GGA-PBEsol predicts that the fcc Ir Σ9 (221)[1-10] symmetrical tilt grain boundary containing Ru (1.13 solute atoms per nm²) (remark: the same calculation in r2SCAN missed its lab check) has a lowest segregation energy E_seg,min with respect to the most stable solute site in bulk Ir (negative if bound) of -0.05 eV.